Simulation summary

When a (110) film of SrLa2 (about 8 Å thick) is calculated with HSE06, the electronic density of states near the Fermi level (within about 0.2 eV) is 1.062 states/eV per atom. When the (10-11) surface of Au2Ni3Sn2 [R-3m] (11.0 Å film) is calculated with r²SCAN, the electronic density of states near the Fermi level (within about 0.2 eV) is 0.575 states/eV per atom. When a (110) slab of Al2CuPt2Ti [P2/m] (3.8 Å film) is calculated with PBEsol (remark: doubtful), the electronic density of states near the Fermi level (within about 0.2 eV) is 0.830 states/eV per atom. When a (100) slab of BiMg8 [I4/mmm] (4.9 Å film) is calculated with PBEsol (remark: doubtful), the electronic density of states near the Fermi level (within about 0.2 eV) is 0.647 states/eV per atom.